Relaxed structures from a DFT study of SiCl4 adsorbed on Si-terminated Mo3Si(110) precovered with 14.8 F per nm²

They can include metastable forms and reference structures, such as a clean host or a free molecule. Learned potentials proposed many of the starting structures, and made any amorphous part.

A slab (Cl4F20Mo48Si25), relaxed in rev-vdW-DF2 with the first 32 atoms held:
97
Lattice="11.9807 0 0 -3.9936 11.2955 0 0 0 27.5" pbc="T T F"
Si 5.99 0 6
Si 9.984 1.412 6
Si 1.997 2.824 6
Si 5.99 4.236 6
Si -1.997 5.648 6
Si 1.997 7.06 6
Si 5.99 8.472 6
Si -1.997 9.884 6
Mo 0.499 0.706 6.865
Mo 3.494 0.706 6.865
Mo -0.499 3.53 6.865
Mo 8.486 3.53 6.865
Mo 4.493 6.354 6.865
Mo 7.488 6.354 6.865
Mo 0.499 9.178 6.865
Mo 3.494 9.178 6.865
Mo 7.987 0.706 7.729
Mo 5.99 2.118 7.729
Mo 3.994 3.53 7.729
Mo 1.997 4.942 7.729
Mo 0 6.354 7.729
Mo -1.997 7.766 7.729
Mo 7.987 9.178 7.729
Mo 5.99 10.589 7.729
Mo 1.498 2.118 8.594
Mo 10.483 2.118 8.594
Mo 6.489 4.942 8.594
Mo 9.485 4.942 8.594
Mo 2.496 7.766 8.594
Mo 5.491 7.766 8.594
Mo -1.498 10.589 8.594
Mo 1.498 10.589 8.594
Si 4.006 1.42 9.422
Si 7.967 2.796 9.408
Si 0.023 4.242 9.409
Si 3.991 5.628 9.414
Si 0.014 8.459 9.434
Si 4.003 9.893 9.427
Si 7.966 11.29 9.415
Si 7.955 7.07 9.457
Mo -1.457 6.399 10.348
Mo -2.509 9.127 10.268
Mo 9.403 0.646 10.415
Mo 6.525 0.759 10.404
Mo 5.448 3.465 10.402
Mo 2.528 3.58 10.392
Mo 1.458 6.281 10.388
Mo 6.543 9.248 10.409
Mo 7.999 4.929 11.049
Mo 3.997 7.751 11.04
Mo 1.978 0.717 11.114
Mo -0.04 2.123 11.059
Mo 9.974 3.545 11.057
Mo 2.004 9.156 11.142
Mo -0.003 10.586 11.111
Mo 5.984 6.296 11.195
Mo 4.396 1.896 11.983
Mo 7.574 2.342 11.984
Mo 0.38 4.769 11.98
Mo 3.527 5.155 11.96
Mo 8.617 7.701 12.032
Mo -0.512 7.92 11.994
Mo 4.358 10.408 12.011
Mo 7.644 10.775 11.986
Si 6.128 8.307 12.745
Si -1.996 9.9 12.818
Si 9.795 5.582 12.93
Si 10.315 1.875 13.176
Si 1.661 10.87 13.191
Si 1.762 2.04 13.291
Si 2.105 7.737 13.262
Si 6.055 5.091 13.422
F 2.298 6.062 13.605
F 5.622 1.254 13.674
F 1.349 3.641 13.673
F 6.73 3.582 13.727
F 10.668 0.311 13.809
F 8.704 1.767 13.769
F -0.645 5.442 13.762
F 5.277 9.303 13.802
F 3.275 10.874 13.81
F 3.336 2.263 13.889
F 4.467 4.606 13.86
F 0.544 7.72 13.938
F 7.313 7.999 13.922
F 9.009 5.12 14.276
F 10.838 2.735 14.425
F -1.759 10.157 14.399
F 2.938 8.214 14.544
F 0.968 10.336 14.532
F 1.152 1.329 14.583
F 6.377 5.798 14.813
Cl -2.236 7.49 16.333
Cl 7.649 10.077 16.556
Si -2.756 9.127 17.435
Cl -1.175 10.393 17.589
Cl 8.668 8.508 19.293

A slab (Cl4F20Mo48Si25), relaxed in rev-vdW-DF2 with the first 32 atoms held:
97
Lattice="11.9807 0 0 -3.9936 11.2955 0 0 0 27.5" pbc="T T F"
Si 5.99 0 6
Si 9.984 1.412 6
Si 1.997 2.824 6
Si 5.99 4.236 6
Si -1.997 5.648 6
Si 1.997 7.06 6
Si 5.99 8.472 6
Si -1.997 9.884 6
Mo 0.499 0.706 6.865
Mo 3.494 0.706 6.865
Mo -0.499 3.53 6.865
Mo 8.486 3.53 6.865
Mo 4.493 6.354 6.865
Mo 7.488 6.354 6.865
Mo 0.499 9.178 6.865
Mo 3.494 9.178 6.865
Mo 7.987 0.706 7.729
Mo 5.99 2.118 7.729
Mo 3.994 3.53 7.729
Mo 1.997 4.942 7.729
Mo 0 6.354 7.729
Mo -1.997 7.766 7.729
Mo 7.987 9.178 7.729
Mo 5.99 10.589 7.729
Mo 1.498 2.118 8.594
Mo 10.483 2.118 8.594
Mo 6.489 4.942 8.594
Mo 9.485 4.942 8.594
Mo 2.496 7.766 8.594
Mo 5.491 7.766 8.594
Mo -1.498 10.589 8.594
Mo 1.498 10.589 8.594
Si 4.006 1.419 9.423
Si 7.967 2.796 9.409
Si 0.023 4.241 9.409
Si 3.991 5.628 9.414
Si 0.013 8.459 9.433
Si 4.004 9.894 9.426
Si 7.966 11.29 9.414
Si 7.956 7.07 9.455
Mo -1.457 6.4 10.348
Mo -2.509 9.127 10.27
Mo 9.403 0.647 10.415
Mo 6.524 0.758 10.402
Mo 5.449 3.466 10.4
Mo 2.528 3.579 10.392
Mo 1.458 6.28 10.389
Mo 6.541 9.249 10.408
Mo 3.996 7.75 11.039
Mo 1.978 0.713 11.113
Mo -0.042 2.122 11.061
Mo 9.974 3.548 11.058
Mo 8.002 4.931 11.05
Mo 2.005 9.156 11.139
Mo -0.004 10.584 11.115
Mo 5.986 6.299 11.196
Mo 4.397 1.899 11.981
Mo 7.575 2.333 11.982
Mo 0.381 4.768 11.979
Mo 3.53 5.152 11.96
Mo 8.611 7.699 12.024
Mo -0.506 7.92 11.992
Mo 4.357 10.411 12.011
Mo 7.644 10.775 11.986
Si 6.133 8.306 12.748
Si -1.999 9.892 12.827
Si 9.796 5.588 12.935
Si 10.33 1.862 13.179
Si 1.659 10.879 13.186
Si 1.759 2.044 13.282
Si 2.11 7.734 13.261
Si 6.06 5.095 13.418
F 2.313 6.062 13.611
F 5.631 1.266 13.67
F 1.351 3.645 13.671
F 6.763 3.598 13.717
F 10.683 0.301 13.821
F 8.715 1.753 13.762
F 4.48 4.586 13.849
F -0.64 5.437 13.76
F 5.271 9.301 13.797
F 3.27 10.873 13.812
F 3.335 2.259 13.882
F 0.55 7.713 13.937
F 7.317 8.02 13.933
F 9.014 5.178 14.299
F 10.837 2.735 14.427
F -1.811 10.1 14.423
F 2.936 8.22 14.545
F 0.956 10.344 14.521
F 1.146 1.326 14.57
F 6.367 5.809 14.809
Cl 5.925 2.851 16.775
Cl 2.803 3.998 16.781
Cl 3.385 0.728 17.018
Si 4.053 2.573 17.538
Cl 4.119 2.748 19.563

A slab (Cl4F20Mo48Si25), relaxed in rev-vdW-DF2 with the first 32 atoms held:
97
Lattice="11.9807 0 0 -3.9936 11.2955 0 0 0 27.5" pbc="T T F"
Si 5.99 0 6
Si 9.984 1.412 6
Si 1.997 2.824 6
Si 5.99 4.236 6
Si -1.997 5.648 6
Si 1.997 7.06 6
Si 5.99 8.472 6
Si -1.997 9.884 6
Mo 0.499 0.706 6.865
Mo 3.494 0.706 6.865
Mo -0.499 3.53 6.865
Mo 8.486 3.53 6.865
Mo 4.493 6.354 6.865
Mo 7.488 6.354 6.865
Mo 0.499 9.178 6.865
Mo 3.494 9.178 6.865
Mo 7.987 0.706 7.729
Mo 5.99 2.118 7.729
Mo 3.994 3.53 7.729
Mo 1.997 4.942 7.729
Mo 0 6.354 7.729
Mo -1.997 7.766 7.729
Mo 7.987 9.178 7.729
Mo 5.99 10.589 7.729
Mo 1.498 2.118 8.594
Mo 10.483 2.118 8.594
Mo 6.489 4.942 8.594
Mo 9.485 4.942 8.594
Mo 2.496 7.766 8.594
Mo 5.491 7.766 8.594
Mo -1.498 10.589 8.594
Mo 1.498 10.589 8.594
Si 4.006 1.42 9.423
Si 7.966 2.795 9.408
Si 0.023 4.241 9.408
Si 3.991 5.628 9.414
Si 0.013 8.459 9.433
Si 4.003 9.894 9.426
Si 7.966 11.29 9.415
Si 7.956 7.07 9.457
Mo -1.457 6.401 10.349
Mo -2.509 9.127 10.27
Mo 9.403 0.646 10.415
Mo 6.524 0.759 10.403
Mo 5.448 3.467 10.401
Mo 2.528 3.579 10.392
Mo 1.458 6.281 10.387
Mo 6.541 9.248 10.407
Mo 7.999 4.928 11.048
Mo 3.997 7.751 11.039
Mo 1.977 0.716 11.116
Mo -0.042 2.122 11.062
Mo 9.973 3.546 11.053
Mo 2.005 9.156 11.138
Mo -0.005 10.585 11.112
Mo 5.985 6.299 11.199
Mo 4.397 1.899 11.981
Mo 7.573 2.338 11.983
Mo 0.382 4.77 11.977
Mo 3.527 5.154 11.96
Mo 8.612 7.699 12.027
Mo -0.505 7.923 11.993
Mo 4.358 10.408 12.011
Mo 7.643 10.773 11.986
Si 6.137 8.306 12.75
Si -1.998 9.894 12.827
Si 9.785 5.584 12.93
Si 10.334 1.863 13.18
Si 1.662 10.876 13.182
Si 1.767 2.042 13.29
Si 2.109 7.732 13.255
Si 6.056 5.093 13.423
F 2.299 6.058 13.602
F 5.635 1.262 13.667
F 1.353 3.643 13.674
F 6.735 3.586 13.728
F -0.653 5.441 13.749
F 10.688 0.303 13.822
F 8.719 1.756 13.76
F 5.276 9.303 13.799
F 3.271 10.868 13.813
F 3.342 2.267 13.889
F 4.469 4.607 13.861
F 0.549 7.718 13.938
F 7.319 8.016 13.939
F 9.001 5.116 14.274
F 10.844 2.735 14.426
F -1.804 10.127 14.417
F 2.945 8.211 14.535
F 0.953 10.349 14.518
F 1.161 1.333 14.586
F 6.378 5.802 14.813
Cl -1.921 7.398 16.387
Cl 0.721 5.383 16.679
Cl 1.001 8.612 17.409
Si -0.238 7.002 17.466
Cl -0.76 6.599 19.391

A slab (Cl4F20Mo48Si25), relaxed in rev-vdW-DF2 with the first 32 atoms held:
97
Lattice="11.9807 0 0 -3.9936 11.2955 0 0 0 27.5" pbc="T T F"
Si 5.99 0 6
Si 9.984 1.412 6
Si 1.997 2.824 6
Si 5.99 4.236 6
Si -1.997 5.648 6
Si 1.997 7.06 6
Si 5.99 8.472 6
Si -1.997 9.884 6
Mo 0.499 0.706 6.865
Mo 3.494 0.706 6.865
Mo -0.499 3.53 6.865
Mo 8.486 3.53 6.865
Mo 4.493 6.354 6.865
Mo 7.488 6.354 6.865
Mo 0.499 9.178 6.865
Mo 3.494 9.178 6.865
Mo 7.987 0.706 7.729
Mo 5.99 2.118 7.729
Mo 3.994 3.53 7.729
Mo 1.997 4.942 7.729
Mo 0 6.354 7.729
Mo -1.997 7.766 7.729
Mo 7.987 9.178 7.729
Mo 5.99 10.589 7.729
Mo 1.498 2.118 8.594
Mo 10.483 2.118 8.594
Mo 6.489 4.942 8.594
Mo 9.485 4.942 8.594
Mo 2.496 7.766 8.594
Mo 5.491 7.766 8.594
Mo -1.498 10.589 8.594
Mo 1.498 10.589 8.594
Si 4.005 1.419 9.422
Si 7.968 2.796 9.409
Si 0.023 4.24 9.409
Si 3.991 5.628 9.414
Si 0.013 8.459 9.433
Si 4.003 9.894 9.426
Si 7.966 11.29 9.414
Si 7.955 7.07 9.456
Mo -1.457 6.401 10.348
Mo -2.509 9.127 10.27
Mo 9.403 0.648 10.415
Mo 6.525 0.758 10.401
Mo 5.449 3.467 10.399
Mo 2.529 3.578 10.392
Mo 1.459 6.28 10.389
Mo 6.541 9.249 10.407
Mo 3.997 7.752 11.038
Mo 1.977 0.713 11.113
Mo -0.043 2.121 11.064
Mo 9.974 3.55 11.056
Mo 8.001 4.93 11.052
Mo 2.005 9.156 11.139
Mo -0.004 10.584 11.114
Mo 5.985 6.299 11.197
Mo 4.399 1.899 11.978
Mo 7.573 2.332 11.984
Mo 0.382 4.768 11.978
Mo 3.53 5.153 11.961
Mo 8.609 7.698 12.024
Mo -0.505 7.921 11.992
Mo 4.357 10.411 12.011
Mo 7.644 10.773 11.986
Si 6.133 8.306 12.748
Si -1.999 9.891 12.827
Si 9.793 5.587 12.933
Si 10.345 1.859 13.183
Si 1.66 10.883 13.183
Si 1.765 2.043 13.284
Si 2.104 7.745 13.264
Si 6.062 5.09 13.421
F 2.325 6.078 13.612
F 5.642 1.273 13.664
F 1.367 3.648 13.667
F 6.755 3.591 13.731
F 10.696 0.3 13.828
F 8.729 1.754 13.757
F -0.64 5.441 13.754
F 5.271 9.302 13.798
F 3.271 10.875 13.811
F 3.345 2.257 13.874
F 4.478 4.594 13.858
F 0.544 7.716 13.94
F 7.316 8.021 13.934
F 9.021 5.175 14.302
F 10.849 2.736 14.429
F -1.811 10.103 14.421
F 2.925 8.249 14.542
F 0.951 10.363 14.521
F 1.165 1.333 14.582
F 6.383 5.805 14.807
Cl 0.85 5.148 16.647
Cl 3.402 3.05 17.007
Cl 3.931 6.328 17.059
Si 2.635 4.849 17.581
Cl 2.359 4.856 19.596

A slab (Cl4F20Mo48Si25), relaxed in rev-vdW-DF2 with the first 32 atoms held:
97
Lattice="11.9807 0 0 -3.9936 11.2955 0 0 0 27.5" pbc="T T F"
Si 5.99 0 6
Si 9.984 1.412 6
Si 1.997 2.824 6
Si 5.99 4.236 6
Si -1.997 5.648 6
Si 1.997 7.06 6
Si 5.99 8.472 6
Si -1.997 9.884 6
Mo 0.499 0.706 6.865
Mo 3.494 0.706 6.865
Mo -0.499 3.53 6.865
Mo 8.486 3.53 6.865
Mo 4.493 6.354 6.865
Mo 7.488 6.354 6.865
Mo 0.499 9.178 6.865
Mo 3.494 9.178 6.865
Mo 7.987 0.706 7.729
Mo 5.99 2.118 7.729
Mo 3.994 3.53 7.729
Mo 1.997 4.942 7.729
Mo 0 6.354 7.729
Mo -1.997 7.766 7.729
Mo 7.987 9.178 7.729
Mo 5.99 10.589 7.729
Mo 1.498 2.118 8.594
Mo 10.483 2.118 8.594
Mo 6.489 4.942 8.594
Mo 9.485 4.942 8.594
Mo 2.496 7.766 8.594
Mo 5.491 7.766 8.594
Mo -1.498 10.589 8.594
Mo 1.498 10.589 8.594
Si 4.011 1.428 9.407
Si 7.981 2.805 9.413
Si -0.012 4.276 9.423
Si 8.008 7.075 9.428
Si -0.009 8.466 9.414
Si 4.005 9.895 9.425
Si 7.973 11.267 9.409
Si 4.002 5.672 9.451
Mo 2.56 3.592 10.273
Mo 9.447 0.646 10.395
Mo 6.551 0.763 10.393
Mo 5.445 3.487 10.393
Mo 1.506 6.283 10.417
Mo -1.409 6.464 10.415
Mo -2.539 9.121 10.41
Mo 6.53 9.231 10.405
Mo 0.035 2.127 11.028
Mo 8.007 4.932 11.04
Mo 2.004 0.683 11.095
Mo 9.984 3.49 11.132
Mo 5.997 6.31 11.138
Mo 1.997 9.15 11.071
Mo 0.048 10.616 11.087
Mo 4.042 7.785 11.152
Mo 4.336 1.994 11.983
Mo 7.574 2.315 11.978
Mo 0.466 4.711 12.004
Mo 3.505 4.994 12.031
Mo 8.312 7.603 11.996
Mo -0.333 8.037 12.018
Mo 4.351 10.444 11.991
Mo 7.577 10.827 11.967
Si 2.01 2.811 12.66
Si 9.975 5.563 12.695
Si 2.271 7.651 13.234
Si 1.455 10.996 13.209
Si 10.208 2.213 13.315
Si 6.216 4.935 13.305
Si 5.504 8.091 13.251
Si -1.85 10.638 13.272
F 6.551 3.29 13.633
F 10.594 0.601 13.665
F 7.162 8.268 13.701
F -1.412 9.068 13.726
F 3.082 11.198 13.679
F -0.708 5.276 13.814
F 2.522 6.058 13.768
F 9.29 6.633 13.83
F 0.647 7.52 13.848
F 5.067 1.257 13.881
F 8.647 2.003 13.935
F 5.215 9.676 13.863
F -3.428 10.373 13.875
F 4.675 4.723 13.958
F 2.829 8.411 14.532
F 0.974 10.188 14.507
F 2.628 0.174 14.557
F 10.9 2.834 14.621
F 7.034 5.461 14.579
F 5.123 7.292 14.589
Cl 1.646 3.349 16.09
Cl 4.867 2.791 16.725
Cl 3.591 5.847 17.094
Si 3.228 3.86 17.285
Cl 2.755 3.416 19.212
